Relaxed structures from a DFT study of a neutral S atom on Si's site in H-covered Si(001)-2×1, strained by +1.5% in its plane

They can include metastable forms and reference structures, such as a clean host or a free molecule. Learned potentials proposed many of the starting structures, and made any amorphous part.

A slab (H48SSi223), relaxed in r2SCAN+rVV10 with the first 64 atoms held:
272
Lattice="15.6054 0 0 0 15.6054 0 0 0 32.5" pbc="T T F"
H 1.144 1.951 6
H 2.758 1.951 6
H 5.045 1.951 6
H 6.659 1.951 6
H 8.946 1.951 6
H 10.56 1.951 6
H 12.848 1.951 6
H 14.462 1.951 6
H 1.144 5.852 6
H 2.758 5.852 6
H 5.045 5.852 6
H 6.659 5.852 6
H 8.946 5.852 6
H 10.56 5.852 6
H 12.848 5.852 6
H 14.462 5.852 6
H 1.144 9.753 6
H 2.758 9.753 6
H 5.045 9.753 6
H 6.659 9.753 6
H 8.946 9.753 6
H 10.56 9.753 6
H 12.848 9.753 6
H 14.462 9.753 6
H 1.144 13.655 6
H 2.758 13.655 6
H 5.045 13.655 6
H 6.659 13.655 6
H 8.946 13.655 6
H 10.56 13.655 6
H 12.848 13.655 6
H 14.462 13.655 6
Si 0 1.951 6.955
Si 3.901 1.951 6.955
Si 7.803 1.951 6.955
Si 11.704 1.951 6.955
Si 0 5.852 6.955
Si 3.901 5.852 6.955
Si 7.803 5.852 6.955
Si 11.704 5.852 6.955
Si 0 9.753 6.955
Si 3.901 9.753 6.955
Si 7.803 9.753 6.955
Si 11.704 9.753 6.955
Si 0 13.655 6.955
Si 3.901 13.655 6.955
Si 7.803 13.655 6.955
Si 11.704 13.655 6.955
Si 0 0 8.3
Si 3.901 0 8.3
Si 7.803 0 8.3
Si 11.704 0 8.3
Si 0 3.901 8.3
Si 3.901 3.901 8.3
Si 7.803 3.901 8.3
Si 11.704 3.901 8.3
Si 0 7.803 8.3
Si 3.901 7.803 8.3
Si 7.803 7.803 8.3
Si 11.704 7.803 8.3
Si 0 11.704 8.3
Si 3.901 11.704 8.3
Si 7.803 11.704 8.3
Si 11.704 11.704 8.3
Si 5.852 0 9.646
Si 9.753 0 9.639
Si 13.655 -0.001 9.646
Si 1.951 3.901 9.64
Si 5.852 3.901 9.645
Si 9.753 3.901 9.639
Si 13.655 3.901 9.646
Si 1.951 7.803 9.64
Si 5.852 7.803 9.645
Si 9.753 7.803 9.639
Si 13.655 7.803 9.646
Si 1.952 11.705 9.64
Si 5.852 11.704 9.646
Si 9.753 11.705 9.639
Si 13.655 11.705 9.646
Si 1.952 15.604 9.64
Si 1.952 1.949 10.98
Si 13.655 1.95 10.991
Si 5.851 1.95 10.991
Si 9.752 1.95 10.979
Si 1.952 5.852 10.98
Si 5.851 5.852 10.991
Si 9.752 5.852 10.978
Si 13.655 5.852 10.991
Si 1.952 9.755 10.98
Si 5.852 9.754 10.991
Si 9.752 9.754 10.979
Si 13.655 9.754 10.991
Si 1.955 13.655 10.985
Si 5.852 13.655 10.992
Si 9.75 13.655 10.98
Si 13.655 13.655 10.993
Si 0.008 1.948 12.327
Si 3.896 1.95 12.33
Si 7.808 1.95 12.329
Si 11.695 1.949 12.327
Si 0.008 5.852 12.327
Si 3.896 5.852 12.33
Si 7.808 5.852 12.328
Si 11.695 5.852 12.326
Si 0.008 9.755 12.327
Si 3.896 9.755 12.33
Si 7.808 9.754 12.329
Si 11.695 9.755 12.327
Si 0.009 13.655 12.33
Si 3.901 13.655 12.337
Si 7.807 13.655 12.332
Si 11.694 13.655 12.328
Si 0.012 -0.001 13.674
Si 3.897 0.003 13.68
Si 7.809 0.001 13.676
Si 11.689 0 13.672
Si 0.015 3.899 13.669
Si 3.892 3.9 13.673
Si 7.809 3.901 13.671
Si 11.692 3.901 13.668
Si 0.015 7.804 13.669
Si 3.892 7.804 13.673
Si 7.809 7.803 13.671
Si 11.692 7.804 13.668
Si 0.012 11.704 13.674
Si 3.897 11.701 13.68
Si 7.809 11.703 13.676
Si 11.689 11.705 13.672
Si 1.954 0 15.041
Si 5.857 0.007 15.009
Si 9.748 -0.001 15.041
Si 1.953 3.901 15.039
Si 5.851 3.901 14.997
Si 9.751 3.9 15.034
Si 13.656 3.897 14.982
Si 1.953 7.803 15.039
Si 5.851 7.803 14.997
Si 9.751 7.804 15.034
Si 13.656 7.807 14.982
Si 1.954 11.704 15.041
Si 5.857 11.697 15.009
Si 9.748 11.705 15.041
Si 13.652 11.708 14.988
Si 13.652 15.601 14.989
Si 13.656 1.948 16.317
Si 5.856 1.963 16.349
Si 5.841 5.852 16.329
Si 13.666 5.852 16.306
Si 5.856 9.742 16.349
Si 13.656 9.756 16.317
Si 5.85 13.655 16.335
Si 13.65 13.655 16.328
Si 1.958 1.951 16.393
Si 9.747 1.952 16.392
Si 1.957 5.852 16.391
Si 9.748 5.852 16.383
Si 1.958 9.753 16.393
Si 9.747 9.752 16.392
Si 1.951 13.655 16.393
Si 9.745 13.655 16.396
Si 11.735 1.939 17.69
Si 15.57 1.942 17.691
Si 3.936 1.961 17.72
Si 7.779 1.963 17.731
Si 3.934 5.852 17.717
Si 7.761 5.852 17.696
Si 11.748 5.852 17.67
Si 15.573 5.852 17.692
Si 3.936 9.743 17.721
Si 7.779 9.741 17.731
Si 11.736 9.764 17.69
Si 15.571 9.762 17.69
Si 3.933 13.655 17.709
Si 7.763 13.655 17.713
Si 11.731 13.654 17.704
Si 15.567 13.654 17.701
Si 11.746 0 19.048
Si 11.787 3.905 19.012
Si 15.566 3.893 19.023
Si 11.787 7.799 19.012
Si 15.566 7.811 19.023
Si 11.746 11.703 19.048
Si 15.552 11.705 19.044
Si 15.551 15.604 19.044
Si 3.946 0.002 19.051
Si 7.742 0.003 19.06
Si 3.959 3.911 19.073
Si 7.734 3.935 19.077
Si 3.959 7.793 19.073
Si 7.734 7.769 19.077
Si 3.946 11.702 19.051
Si 7.742 11.701 19.059
Si 9.789 3.9 20.226
Si 9.789 7.804 20.226
Si 1.943 0.002 20.285
Si 9.745 0.018 20.285
Si 1.939 3.903 20.282
Si 1.939 7.802 20.282
Si 1.944 11.702 20.285
Si 9.745 11.686 20.285
Si 5.839 0.007 20.506
Si 5.848 3.942 20.548
Si 13.671 3.887 20.468
Si 5.848 7.762 20.548
Si 13.671 7.817 20.468
Si 5.839 11.697 20.506
Si 13.649 11.706 20.488
Si 13.648 15.603 20.488
S 9.808 5.852 21.45
Si 1.939 1.953 21.586
Si 9.735 1.982 21.604
Si 1.88 5.852 21.58
Si 9.734 9.722 21.604
Si 1.939 9.751 21.586
Si 1.942 13.655 21.585
Si 9.744 13.655 21.59
Si 13.638 5.852 21.815
Si 13.644 1.948 21.868
Si 5.838 1.961 21.885
Si 5.838 9.743 21.885
Si 13.644 9.755 21.869
Si 5.842 13.655 21.882
Si 13.644 13.655 21.876
Si 5.867 5.852 21.998
Si 11.519 5.853 22.931
Si 3.721 5.852 23.041
Si 0.106 1.95 23.075
Si 3.759 1.964 23.091
Si 7.905 1.993 23.094
Si 11.571 1.97 23.079
Si 0.064 5.852 23.086
Si 3.759 9.74 23.091
Si 7.905 9.711 23.093
Si 11.571 9.735 23.08
Si 0.106 9.754 23.075
Si 0.112 13.655 23.079
Si 3.765 13.655 23.087
Si 7.916 13.655 23.086
Si 11.571 13.655 23.086
Si 7.07 5.852 24.062
Si 10.865 3.944 24.174
Si 10.864 7.76 24.175
Si 0.729 0.001 24.276
Si 3.142 0.005 24.278
Si 8.531 0.02 24.26
Si 10.941 0.013 24.272
Si 0.71 3.9 24.274
Si 3.124 3.923 24.275
Si 0.711 7.804 24.275
Si 3.125 7.781 24.275
Si 0.729 11.703 24.276
Si 3.141 11.699 24.278
Si 8.53 11.684 24.26
Si 10.941 11.692 24.272
Si 8.454 3.929 24.358
Si 8.454 7.775 24.358
H 11.51 4.147 25.508
H 11.51 7.558 25.508
H 0.207 0.001 25.675
H 3.651 0.001 25.682
H 8.022 0.025 25.663
H 11.458 0.019 25.672
H 0.181 3.892 25.671
H 3.626 3.93 25.679
H 0.181 7.812 25.671
H 3.628 7.774 25.679
H 0.207 11.703 25.675
H 3.651 11.703 25.682
H 8.021 11.679 25.663
H 11.458 11.685 25.673
H 8.289 3.537 25.794
H 8.288 8.168 25.793

A slab (H48SSi223), relaxed in r2SCAN+rVV10 with the first 64 atoms held:
272
Lattice="15.6054 0 0 0 15.6054 0 0 0 32.5" pbc="T T F"
H 1.144 1.951 6
H 2.758 1.951 6
H 5.045 1.951 6
H 6.659 1.951 6
H 8.946 1.951 6
H 10.56 1.951 6
H 12.848 1.951 6
H 14.462 1.951 6
H 1.144 5.852 6
H 2.758 5.852 6
H 5.045 5.852 6
H 6.659 5.852 6
H 8.946 5.852 6
H 10.56 5.852 6
H 12.848 5.852 6
H 14.462 5.852 6
H 1.144 9.753 6
H 2.758 9.753 6
H 5.045 9.753 6
H 6.659 9.753 6
H 8.946 9.753 6
H 10.56 9.753 6
H 12.848 9.753 6
H 14.462 9.753 6
H 1.144 13.655 6
H 2.758 13.655 6
H 5.045 13.655 6
H 6.659 13.655 6
H 8.946 13.655 6
H 10.56 13.655 6
H 12.848 13.655 6
H 14.462 13.655 6
Si 0 1.951 6.955
Si 3.901 1.951 6.955
Si 7.803 1.951 6.955
Si 11.704 1.951 6.955
Si 0 5.852 6.955
Si 3.901 5.852 6.955
Si 7.803 5.852 6.955
Si 11.704 5.852 6.955
Si 0 9.753 6.955
Si 3.901 9.753 6.955
Si 7.803 9.753 6.955
Si 11.704 9.753 6.955
Si 0 13.655 6.955
Si 3.901 13.655 6.955
Si 7.803 13.655 6.955
Si 11.704 13.655 6.955
Si 0 0 8.3
Si 3.901 0 8.3
Si 7.803 0 8.3
Si 11.704 0 8.3
Si 0 3.901 8.3
Si 3.901 3.901 8.3
Si 7.803 3.901 8.3
Si 11.704 3.901 8.3
Si 0 7.803 8.3
Si 3.901 7.803 8.3
Si 7.803 7.803 8.3
Si 11.704 7.803 8.3
Si 0 11.704 8.3
Si 3.901 11.704 8.3
Si 7.803 11.704 8.3
Si 11.704 11.704 8.3
Si 1.95 0 9.639
Si 5.852 0 9.645
Si 9.754 0 9.639
Si 13.655 0 9.643
Si 1.951 3.901 9.639
Si 5.852 3.901 9.646
Si 9.754 3.901 9.639
Si 13.655 3.902 9.646
Si 1.951 7.803 9.639
Si 5.852 7.803 9.646
Si 9.753 7.803 9.639
Si 13.655 7.803 9.646
Si 1.951 11.704 9.639
Si 5.852 11.704 9.646
Si 9.754 11.704 9.639
Si 13.655 11.704 9.646
Si 13.655 1.949 10.99
Si 1.951 1.951 10.98
Si 5.852 1.95 10.992
Si 9.754 1.951 10.98
Si 1.951 5.852 10.98
Si 5.852 5.851 10.992
Si 9.754 5.852 10.98
Si 13.655 5.852 10.993
Si 1.951 9.753 10.98
Si 5.852 9.754 10.992
Si 9.754 9.754 10.98
Si 13.655 9.753 10.993
Si 1.95 13.655 10.98
Si 5.852 13.655 10.991
Si 9.754 13.655 10.98
Si 13.654 13.656 10.989
Si 0.006 1.95 12.328
Si 3.894 1.951 12.329
Si 7.811 1.95 12.329
Si 11.699 1.951 12.328
Si 0.007 5.852 12.33
Si 3.894 5.851 12.329
Si 7.81 5.851 12.329
Si 11.697 5.852 12.33
Si 0.008 9.753 12.33
Si 3.894 9.755 12.329
Si 7.81 9.754 12.329
Si 11.697 9.754 12.33
Si 0.005 13.655 12.327
Si 3.894 13.655 12.329
Si 7.81 13.655 12.328
Si 11.699 13.656 12.328
Si 0.011 -0.001 13.672
Si 3.891 0 13.672
Si 7.813 0 13.672
Si 11.694 0.001 13.672
Si 0.009 3.9 13.672
Si 3.89 3.901 13.672
Si 7.815 3.9 13.673
Si 11.695 3.9 13.671
Si 0.012 7.802 13.675
Si 3.89 7.803 13.671
Si 7.814 7.802 13.671
Si 11.692 7.803 13.675
Si 0.009 11.705 13.671
Si 3.89 11.706 13.672
Si 7.815 11.705 13.672
Si 11.696 11.706 13.671
Si 1.951 0 15.039
Si 5.852 0 14.992
Si 9.753 0 15.039
Si 13.655 0 14.993
Si 1.949 3.898 15.038
Si 5.852 3.897 14.991
Si 9.756 3.897 15.038
Si 13.655 3.902 14.995
Si 1.954 7.803 15.043
Si 5.852 7.803 14.989
Si 9.751 7.802 15.043
Si 13.655 7.802 14.995
Si 1.948 11.708 15.037
Si 5.852 11.708 14.991
Si 9.757 11.708 15.037
Si 13.655 11.703 14.995
Si 5.852 1.949 16.327
Si 13.655 1.951 16.327
Si 5.853 5.849 16.318
Si 13.655 5.852 16.331
Si 5.852 9.757 16.318
Si 13.655 9.752 16.331
Si 5.852 13.656 16.327
Si 13.655 13.654 16.327
Si 1.951 1.95 16.393
Si 9.754 1.949 16.393
Si 1.952 5.852 16.394
Si 9.754 5.851 16.393
Si 1.95 9.754 16.392
Si 9.754 9.754 16.392
Si 1.951 13.657 16.392
Si 9.754 13.656 16.392
Si 3.938 1.947 17.703
Si 7.767 1.948 17.703
Si 11.739 1.95 17.704
Si 15.57 1.95 17.703
Si 3.943 5.842 17.695
Si 7.763 5.842 17.694
Si 11.738 5.852 17.707
Si 15.573 5.853 17.707
Si 3.941 9.764 17.693
Si 7.763 9.765 17.692
Si 11.737 9.752 17.707
Si 15.573 9.753 17.707
Si 3.937 13.659 17.702
Si 7.767 13.659 17.702
Si 11.74 13.654 17.703
Si 15.571 13.655 17.704
Si 3.953 0 19.049
Si 7.752 0 19.049
Si 11.754 -0.001 19.046
Si 15.556 0 19.046
Si 3.955 3.898 19.044
Si 7.749 3.898 19.044
Si 11.754 3.9 19.048
Si 15.556 3.9 19.048
Si 3.864 7.805 18.971
Si 7.843 7.805 18.968
Si 3.954 11.708 19.042
Si 7.751 11.708 19.043
Si 11.754 11.704 19.047
Si 15.556 11.705 19.048
Si 11.754 7.802 19.05
Si 15.557 7.803 19.05
Si 1.951 0 20.283
Si 9.753 -0.001 20.283
Si 1.953 3.901 20.282
Si 9.751 3.901 20.281
Si 1.949 7.802 20.293
Si 9.756 7.801 20.292
Si 1.953 11.704 20.281
Si 9.752 11.703 20.281
Si 5.852 -0.001 20.498
Si 13.655 -0.001 20.492
Si 5.852 3.896 20.49
Si 13.655 3.9 20.495
S 5.851 7.805 20.489
Si 13.655 7.802 20.493
Si 5.852 11.708 20.487
Si 13.655 11.704 20.495
Si 1.951 1.951 21.585
Si 9.755 1.95 21.585
Si 1.951 5.85 21.587
Si 9.752 5.849 21.587
Si 1.951 9.755 21.586
Si 9.755 9.754 21.585
Si 1.95 13.654 21.585
Si 9.753 13.653 21.584
Si 13.656 1.948 21.877
Si 5.853 1.954 21.88
Si 13.655 5.853 21.878
Si 13.655 9.751 21.877
Si 5.852 9.853 21.949
Si 5.851 13.649 21.878
Si 13.654 13.655 21.878
Si 5.851 5.744 21.959
Si 0.123 1.949 23.081
Si 11.582 1.949 23.081
Si 3.779 1.953 23.082
Si 7.927 1.952 23.081
Si 7.932 5.85 23.091
Si 0.122 5.851 23.083
Si 3.77 5.851 23.092
Si 11.581 5.851 23.082
Si 7.933 9.749 23.086
Si 0.123 9.752 23.083
Si 3.772 9.751 23.087
Si 11.582 9.752 23.082
Si 0.123 13.654 23.082
Si 3.778 13.652 23.08
Si 7.925 13.65 23.08
Si 11.581 13.654 23.081
Si 0.747 -0.001 24.278
Si 3.159 -0.001 24.277
Si 10.958 -0.001 24.278
Si 0.738 3.898 24.283
Si 3.15 3.897 24.287
Si 8.554 3.896 24.286
Si 10.967 3.899 24.283
Si 0.742 7.802 24.283
Si 3.155 7.802 24.286
Si 8.549 7.801 24.286
Si 10.962 7.802 24.283
Si 0.741 11.704 24.282
Si 3.153 11.706 24.283
Si 8.551 11.704 24.282
Si 10.963 11.704 24.282
Si 8.546 15.603 24.276
H 0.232 -0.001 25.68
H 3.676 -0.001 25.678
H 0.213 3.902 25.681
H 3.673 3.901 25.686
H 8.031 3.901 25.684
H 11.491 3.902 25.681
H 0.222 7.803 25.683
H 3.678 7.805 25.685
H 8.025 7.803 25.684
H 11.483 7.802 25.683
H 0.218 11.702 25.681
H 3.677 11.7 25.681
H 8.027 11.698 25.681
H 11.485 11.701 25.681
H 8.029 15.603 25.678
H 11.473 15.604 25.68

A slab (H48SSi223), relaxed in r2SCAN+rVV10 with the first 64 atoms held:
272
Lattice="15.6054 0 0 0 15.6054 0 0 0 32.5" pbc="T T F"
H 1.144 1.951 6
H 2.758 1.951 6
H 5.045 1.951 6
H 6.659 1.951 6
H 8.946 1.951 6
H 10.56 1.951 6
H 12.848 1.951 6
H 14.462 1.951 6
H 1.144 5.852 6
H 2.758 5.852 6
H 5.045 5.852 6
H 6.659 5.852 6
H 8.946 5.852 6
H 10.56 5.852 6
H 12.848 5.852 6
H 14.462 5.852 6
H 1.144 9.753 6
H 2.758 9.753 6
H 5.045 9.753 6
H 6.659 9.753 6
H 8.946 9.753 6
H 10.56 9.753 6
H 12.848 9.753 6
H 14.462 9.753 6
H 1.144 13.655 6
H 2.758 13.655 6
H 5.045 13.655 6
H 6.659 13.655 6
H 8.946 13.655 6
H 10.56 13.655 6
H 12.848 13.655 6
H 14.462 13.655 6
Si 0 1.951 6.955
Si 3.901 1.951 6.955
Si 7.803 1.951 6.955
Si 11.704 1.951 6.955
Si 0 5.852 6.955
Si 3.901 5.852 6.955
Si 7.803 5.852 6.955
Si 11.704 5.852 6.955
Si 0 9.753 6.955
Si 3.901 9.753 6.955
Si 7.803 9.753 6.955
Si 11.704 9.753 6.955
Si 0 13.655 6.955
Si 3.901 13.655 6.955
Si 7.803 13.655 6.955
Si 11.704 13.655 6.955
Si 0 0 8.3
Si 3.901 0 8.3
Si 7.803 0 8.3
Si 11.704 0 8.3
Si 0 3.901 8.3
Si 3.901 3.901 8.3
Si 7.803 3.901 8.3
Si 11.704 3.901 8.3
Si 0 7.803 8.3
Si 3.901 7.803 8.3
Si 7.803 7.803 8.3
Si 11.704 7.803 8.3
Si 0 11.704 8.3
Si 3.901 11.704 8.3
Si 7.803 11.704 8.3
Si 11.704 11.704 8.3
Si 1.95 0 9.639
Si 5.852 0.001 9.645
Si 9.754 0.001 9.639
Si 13.655 0.003 9.644
Si 1.95 3.901 9.639
Si 5.852 3.901 9.646
Si 9.754 3.901 9.639
Si 13.655 3.902 9.646
Si 1.951 7.802 9.639
Si 5.852 7.802 9.646
Si 9.753 7.802 9.639
Si 13.655 7.802 9.646
Si 1.95 11.704 9.639
Si 5.852 11.704 9.646
Si 9.754 11.704 9.639
Si 13.655 11.704 9.646
Si 1.95 1.951 10.98
Si 5.852 1.951 10.992
Si 9.754 1.951 10.98
Si 13.655 1.953 10.993
Si 1.95 5.851 10.98
Si 5.852 5.851 10.992
Si 9.754 5.851 10.98
Si 13.655 5.851 10.993
Si 1.95 9.753 10.98
Si 5.852 9.753 10.991
Si 9.754 9.753 10.98
Si 13.655 9.752 10.993
Si 1.949 13.655 10.979
Si 5.852 13.656 10.99
Si 9.755 13.655 10.979
Si 13.654 13.658 10.988
Si 0.008 1.952 12.331
Si 3.894 1.951 12.33
Si 7.811 1.951 12.33
Si 11.697 1.953 12.331
Si 0.007 5.85 12.331
Si 3.894 5.85 12.329
Si 7.81 5.849 12.329
Si 11.696 5.851 12.331
Si 0.007 9.751 12.33
Si 3.894 9.753 12.328
Si 7.81 9.753 12.328
Si 11.697 9.752 12.331
Si 0.004 13.657 12.326
Si 3.893 13.657 12.327
Si 7.811 13.657 12.327
Si 11.7 13.657 12.327
Si 0.01 0.001 13.673
Si 3.891 0.001 13.672
Si 7.814 0 13.672
Si 11.694 0.002 13.673
Si 0.013 3.902 13.679
Si 3.89 3.9 13.675
Si 7.814 3.9 13.675
Si 11.691 3.903 13.679
Si 0.012 7.799 13.676
Si 3.89 7.801 13.67
Si 7.814 7.801 13.67
Si 11.692 7.8 13.676
Si 0.006 11.706 13.667
Si 3.888 11.706 13.668
Si 7.816 11.706 13.667
Si 11.698 11.706 13.668
Si 1.951 0.003 15.039
Si 5.852 0.002 14.992
Si 9.753 0.003 15.039
Si 1.954 3.901 15.049
Si 5.852 3.896 14.994
Si 9.75 3.901 15.049
Si 13.655 3.898 14.997
Si 1.954 7.799 15.043
Si 5.852 7.8 14.988
Si 9.75 7.799 15.042
Si 13.655 7.797 14.996
Si 1.945 11.712 15.029
Si 5.852 11.712 14.983
Si 9.759 11.711 15.03
Si 13.655 11.698 14.996
Si 13.655 15.604 14.994
Si 5.852 1.949 16.331
Si 13.655 1.947 16.331
Si 5.852 5.848 16.322
Si 13.655 5.847 16.333
Si 13.654 9.744 16.333
Si 5.852 9.759 16.307
Si 5.852 13.657 16.324
Si 13.655 13.651 16.325
Si 1.953 1.949 16.399
Si 9.751 1.948 16.399
Si 1.958 5.856 16.408
Si 9.747 5.856 16.409
Si 1.942 9.758 16.379
Si 9.76 9.757 16.38
Si 1.949 13.657 16.388
Si 9.755 13.656 16.388
Si 11.739 1.943 17.708
Si 15.571 1.944 17.707
Si 3.94 1.95 17.71
Si 7.765 1.951 17.71
Si 3.955 5.847 17.714
Si 7.749 5.848 17.715
Si 11.737 5.842 17.711
Si 15.573 5.842 17.711
Si 11.735 9.742 17.707
Si 15.574 9.743 17.707
Si 3.933 9.78 17.671
Si 7.77 9.781 17.672
Si 11.739 13.648 17.7
Si 15.571 13.648 17.701
Si 3.935 13.665 17.697
Si 7.769 13.666 17.697
Si 3.885 7.838 18.966
Si 7.817 7.839 18.969
Si 3.948 11.713 19.03
Si 7.757 11.713 19.031
Si 11.756 11.696 19.043
Si 15.555 11.697 19.043
Si 11.753 15.594 19.047
Si 15.557 15.595 19.047
Si 3.954 0 19.052
Si 7.751 0 19.052
Si 3.964 3.896 19.062
Si 7.74 3.897 19.061
Si 11.751 3.891 19.055
Si 15.558 3.891 19.055
Si 11.745 7.789 19.052
Si 15.564 7.789 19.052
Si 1.956 3.889 20.29
Si 9.749 3.889 20.289
Si 1.963 7.783 20.296
Si 9.741 7.782 20.297
Si 1.952 11.694 20.275
Si 9.754 11.694 20.275
Si 1.951 15.597 20.284
Si 9.753 15.596 20.284
S 5.853 7.873 20.415
Si 5.853 3.869 20.523
Si 13.655 3.887 20.499
Si 13.655 7.789 20.493
Si 5.852 11.707 20.463
Si 13.655 11.69 20.492
Si 5.853 15.59 20.503
Si 13.655 15.586 20.491
Si 1.951 1.938 21.593
Si 9.755 1.937 21.593
Si 1.967 5.831 21.604
Si 9.738 5.83 21.605
Si 1.946 9.74 21.574
Si 9.761 9.74 21.574
Si 1.951 13.641 21.581
Si 9.753 13.641 21.581
Si 5.853 1.929 21.898
Si 13.656 1.927 21.872
Si 13.655 5.841 21.881
Si 13.656 9.738 21.876
Si 5.854 9.807 21.863
Si 5.852 13.635 21.869
Si 13.655 13.635 21.88
Si 5.852 5.63 22.067
Si 3.781 9.71 23.049
Si 0.116 1.926 23.081
Si 3.772 1.935 23.098
Si 7.934 1.934 23.097
Si 11.59 1.926 23.081
Si 0.124 5.832 23.086
Si 3.769 5.8 23.138
Si 7.936 5.799 23.138
Si 11.581 5.832 23.086
Si 0.126 9.732 23.078
Si 7.926 9.709 23.05
Si 11.58 9.732 23.079
Si 0.127 13.631 23.082
Si 3.782 13.634 23.072
Si 7.922 13.632 23.073
Si 11.577 13.632 23.081
Si 0.708 3.871 24.295
Si 3.114 3.858 24.327
Si 8.591 3.857 24.326
Si 10.998 3.871 24.295
Si 0.747 7.784 24.283
Si 3.161 7.781 24.285
Si 8.545 7.779 24.285
Si 10.958 7.784 24.283
Si 0.764 11.678 24.272
Si 3.181 11.671 24.254
Si 8.525 11.67 24.255
Si 10.941 11.679 24.273
Si 0.744 15.582 24.279
Si 3.156 15.579 24.279
Si 8.549 15.578 24.279
Si 10.961 15.582 24.279
H 3.631 3.846 25.728
H 8.073 3.845 25.727
H 0.149 3.879 25.68
H 11.557 3.878 25.68
H 0.226 7.798 25.683
H 3.681 7.828 25.683
H 8.025 7.827 25.684
H 11.479 7.798 25.683
H 0.263 11.674 25.679
H 3.708 11.654 25.651
H 7.997 11.654 25.652
H 11.443 11.675 25.679
H 0.227 15.581 25.68
H 3.671 15.571 25.681
H 8.034 15.571 25.681
H 11.479 15.58 25.68
